DFT results

With r2SCAN+rVV10 with HSE06 band edges, we obtain for tetragonal ZrO2(100) on top of C-type Lu2O3(110) a valence offset (film less substrate) of -0.17 eV and a conduction offset (film less substrate) of -0.20 eV.

Calculations on F-43m GaAs(110) on P-4m2 InGaAs2(100) [zincblende (110)] with HSE06 (remark: not checked against measurements) yield a valence offset (film less substrate) of -0.15 eV and a conduction offset (film less substrate) of 0.60 eV.